With rev-vdW-DF2, we obtain for 2,2,6,6-tetramethyl-3,5-heptanedione (enol) adsorbed on bare Mo(110) (molecular adsorption, coverage 0.65 nm⁻²) a minimum C-Mo distance between adsorbate C and surface Mo of 2.19 Å.